DFT results

r²SCAN run on an O vacancy near the interface of amorphous SiO2 on amorphous InGaZnO4 (model 2), 0.4 Å into the amorphous SiO2 from interface 1, at a site bonded to 2 In + 1 Si (remark: one site in one model; a metastable level in HSE06; includes a wider rearrangement of the stack; the same calculation in HSE06 missed its lab check) finished: Et − Ev (+2/+1), a-InGaZnO₄ = 0.85 eV, Et − Ev (+1/0), a-InGaZnO₄ = 0.63 eV